{"formula": "amorphous InGaZnO₄ (a-InGaZnO₄)", "case": "Ga atom (bonded to 4 O; 3.43 Å from the defect) at an O vacancy (charge 0; the missing O was bonded to 1 In, 1 Ga and 2 Zn; nearest metals Ga at 1.7 Å, Zn at 1.8 Å, Zn at 2.3 Å, In at 2.4 Å and Zn at 3.2 Å)", "xc": "DFT (r2SCAN)", "remark": "not checked against measurements; a learned potential made the glass; with the core hole its sign may differ", "initial-state chemical shift of the Ga 1s binding energy from its mean in the defect-free film [eV]": -0.12, "initial-state gallium 1s core-electron binding energy minus that of the same atom without the defect [eV]": -0.14}